[one-shot HSE06 on r²SCAN+rVV10 orbitals and geometries] unsupported (001) nanosheet of 6 cation layers taken from the Pbcn polymorph of GeO₂ (isostructural with α-PbO₂), indexed with a = 4.3 Å, b = 5.3 Å, c = 4.8 Å, no adsorbates (remark: not checked against measurements; the k-mesh can miss a band edge): ionisation energy (mean of both faces) = 9.96 eV, electron affinity (mean of both faces) = 5.59 eV
[GGA-PBEsol] carborundum (SiC) [F4̄3m, #216], under (110)[001] shear, all other stress components relaxed: true shear stress (at 21% shear strain) = 47.6 GPa, true shear stress (at 24.5% shear strain) = 53.2 GPa, true shear stress (at 28% shear strain) = 56.6 GPa, true shear stress (at 29.8% shear strain) = 55.9 GPa, true shear stress (at 30.6% shear strain) = 52.9 GPa